## Pt5 Ru1(110) (P4/mmm), slab thickness = 5.8 Å
r2SCAN results
nearest-neighbor distance averaged over all atoms: 2.685 Å
film thickness (nucleus to nucleus): 3.831 Å
minimum distance between any two atoms: 2.622 Å

## DyVO4 (I41/amd), (110) surface, 7.6 Å film
PBEsol results
nearest-neighbor distance averaged over all atoms: 1.800 Å
film thickness (nucleus to nucleus): 6.944 Å
minimum distance between any two atoms: 1.693 Å

## Mo6 Nb1 V2 W3(010) (Cmmm), slab thickness = 9.4 Å
r2SCAN results
nearest-neighbor distance averaged over all atoms: 2.575 Å
film thickness (nucleus to nucleus): 7.778 Å
minimum distance between any two atoms: 2.440 Å

## Ag3 Mn1 S4(100) (I$\bar{4}$2m), slab thickness = 5.6 Å
r2SCAN results
nearest-neighbor distance averaged over all atoms: 2.257 Å
film thickness (nucleus to nucleus): 5.888 Å
minimum distance between any two atoms: 2.132 Å

## Mg2 Ni1 O3(11$\bar{2}$0) (P$\bar{3}$m1), slab thickness = 7.5 Å
HSE06 results
nearest-neighbor distance averaged over all atoms: 2.024 Å
film thickness (nucleus to nucleus): 5.864 Å
minimum distance between any two atoms: 1.989 Å

## Cl4 I1 Rb5(110) (I4/mmm), slab thickness = 10.1 Å
r2SCAN results
nearest-neighbor distance averaged over all atoms: 3.296 Å
film thickness (nucleus to nucleus): 7.639 Å
minimum distance between any two atoms: 3.251 Å

## K2Pd3Se4 (Fmmm), (110) surface, 8.2 Å film
r2SCAN results
nearest-neighbor distance averaged over all atoms: 2.628 Å
film thickness (nucleus to nucleus): 6.766 Å
minimum distance between any two atoms: 2.367 Å

## C2 Hf1 In2 V3(11$\bar{2}$0) (P3m1), slab thickness = 7.6 Å
r2SCAN results
nearest-neighbor distance averaged over all atoms: 2.215 Å
film thickness (nucleus to nucleus): 6.519 Å
minimum distance between any two atoms: 1.904 Å

## Hg1 S2 Te3 Zn4(11$\bar{2}$0) (R3m), slab thickness = 4.1 Å
r2SCAN results
nearest-neighbor distance averaged over all atoms: 2.406 Å
film thickness (nucleus to nucleus): 3.159 Å
minimum distance between any two atoms: 2.253 Å

## B1 Ga1 Mn1(110) (Cmmm), slab thickness = 5.5 Å
r2SCAN results
nearest-neighbor distance averaged over all atoms: 2.082 Å
film thickness (nucleus to nucleus): 4.743 Å
minimum distance between any two atoms: 1.708 Å

## MnRh2Sb (I4/mmm), (100) surface, 4.1 Å film
r2SCAN results
nearest-neighbor distance averaged over all atoms: 2.610 Å
film thickness (nucleus to nucleus): 2.311 Å
minimum distance between any two atoms: 2.603 Å

## Sc3Ru2Al (P4/mmm), (101) surface, 9.2 Å film
r2SCAN results
nearest-neighbor distance averaged over all atoms: 2.670 Å
film thickness (nucleus to nucleus): 7.884 Å
minimum distance between any two atoms: 2.543 Å

## Se4 Ti3(010) (C2/m), slab thickness = 6.9 Å
r2SCAN results
nearest-neighbor distance averaged over all atoms: 2.461 Å
film thickness (nucleus to nucleus): 6.145 Å
minimum distance between any two atoms: 2.418 Å

## V8 W1(101) (I4/mmm), slab thickness = 11.3 Å
r2SCAN results
nearest-neighbor distance averaged over all atoms: 2.485 Å
film thickness (nucleus to nucleus): 10.01 Å
minimum distance between any two atoms: 2.379 Å

## Mo2 S3 Se1 (Pmc2$_{1}$), two-dimensional crystal, N = 4 layers
HSE06+D3 results
nearest-neighbor distance averaged over all atoms: 2.400 Å
thickness between the outermost atoms: 22.28 Å
average interlayer spacing: 6.342 Å

## Ga1 Ir2 Ti8(110) (C2/m), slab thickness = 4.1 Å
r2SCAN results
nearest-neighbor distance averaged over all atoms: 2.495 Å
film thickness (nucleus to nucleus): 3.469 Å
minimum distance between any two atoms: 2.397 Å

## In1 P1 Sr1(100) (Pnma), slab thickness = 14.8 Å
r2SCAN results
nearest-neighbor distance averaged over all atoms: 2.691 Å
film thickness (nucleus to nucleus): 13.24 Å
minimum distance between any two atoms: 2.442 Å

## Ti4SiC2As (P-6m2), (11-20) surface, 4.6 Å film
r2SCAN results
nearest-neighbor distance averaged over all atoms: 2.157 Å
film thickness (nucleus to nucleus): 3.995 Å
minimum distance between any two atoms: 2.003 Å

## Eu1 F7 Sn1(001) (P2$_{1}$), slab thickness = 8.1 Å
PBEsol results
nearest-neighbor distance averaged over all atoms: 1.973 Å
film thickness (nucleus to nucleus): 8.448 Å
minimum distance between any two atoms: 1.893 Å

## K1 P1 Zn1(11$\bar{2}$0) (P$\bar{6}$m2), slab thickness = 6.0 Å
HSE06 results
nearest-neighbor distance averaged over all atoms: 2.555 Å
film thickness (nucleus to nucleus): 4.883 Å
minimum distance between any two atoms: 2.204 Å

## Rh5Sn (Cmmm), (010) surface, 5.8 Å film
r2SCAN results
nearest-neighbor distance averaged over all atoms: 2.692 Å
film thickness (nucleus to nucleus): 3.743 Å
minimum distance between any two atoms: 2.692 Å

## Ce1 Cs1 S2(11$\bar{2}$0) (R$\bar{3}$m), slab thickness = 4.2 Å
PBEsol results
nearest-neighbor distance averaged over all atoms: 2.855 Å
film thickness (nucleus to nucleus): 2.712 Å
minimum distance between any two atoms: 2.649 Å

## Ga1 La2 Te1(11$\bar{2}$0) (R$\bar{3}$m), slab thickness = 8.6 Å
r2SCAN results
nearest-neighbor distance averaged over all atoms: 2.940 Å
film thickness (nucleus to nucleus): 7.338 Å
minimum distance between any two atoms: 2.711 Å

## Cd2 Se3 Zn1(110) (Cmc2$_{1}$), slab thickness = 8.2 Å
HSE06 results
nearest-neighbor distance averaged over all atoms: 2.500 Å
film thickness (nucleus to nucleus): 7.536 Å
minimum distance between any two atoms: 2.361 Å